According to PBEsol on HSE06 geometries, the F–Al complex (FO–AlSi) in alpha-quartz silica (charge -1, spin 1/2, about C1 symmetry, nucleus: F with 1 Al at 1.76 Å, part of the defect, 2.08 Å from the atom with the most spin) (remark: this charge is never the stable one; in a test radical the isotropic part was over 25% off the all-electron value) has an isotropic part of the fluorine-19 hyperfine coupling of 907 MHz and a ¹⁹F dipolar hyperfine coupling T (A∥ = A_iso + 2T) of 208 MHz.